## MgBiO3(11-20) surface [R-3], 8.4 Å film
MS0 results
EA: 4.71 eV

## In3Al2As4Sb [Imm2], (100) surface, 8.5 Å film
HISS results
EA: 3.80 eV